First-principles data

DD-PBE0 predicts that fluorine incorporated in place of oxygen in an amorphous oxide of In, Ga and Zn in the atomic ratio 1:3:6 (remark: a learned potential made the glass; not checked against measurements; some of its traps are shallow in r2SCAN, and may ionise in a larger cell) has a standard deviation of the (+1/-1) charge transition level over sites of 0.17 eV. RPBE//rev-vdW-DF2 predicts that the reaction CH3CH(CH2)NCHCNC(CH2)CH2* + O* → CH3CH(CH)NCHCNC(CH2)CH2* + OH* on Ni(111) has a barrier height from the separately adsorbed reactants of 1.19 eV. r2SCAN+rVV10 gives rock salt Ga0.75Sc0.25N with compensating vacancies on 4.17% of the cation sites and compensating vacancies on 4.17% of the N sites (fully relaxed Ga34Sc12N46 supercell, one special quasi-random structure) a mean net Bader charge of Ga of 1.68 e, a mean net Bader charge of Sc of 1.93 e and a mean net Bader charge of N of -1.74 e. PBE0-D3(BJ)//ωB97X-D3(BJ) predicts that gas-phase GeCl3(OH) fragmentation yielding GeCl3 and OH (remark: not checked against measurements) has a BDE at 0 K of 3.97 eV.